First-principles data

Within DFT (r2SCAN), the (110) surface of Co2 Ge1 Zn1 in P4/mmm (slab thickness = 10.0 Å) is found to have a γ_surf of 1.41 J/m^2.
The (10-11) surface of Cu7Al6 in R-3m (12.4 Å film) was studied in SOGGA (remark: doubtful: it includes the strain energy of another functional's geometry), where its γ_surf equals 1.52 J/m^2.
The (001) surface of wolframite indium tantalate in P2/c (slab thickness = 7.8 Å) was studied in MACE-MPA-0+D3(BJ) (machine-learned potential), where its γ_surf equals 1.56 J/m^2.
Within DFT-PBEsol, the (001) surface of monoclinic Y2O3 in C2/m (22.5 Å film) is found to have a γ_surf of 2.33 J/m^2. In the lab, Y2O3 (monoclinic, C2/m) shows a mean surface energy of 2.78 J/m² (surface enthalpy).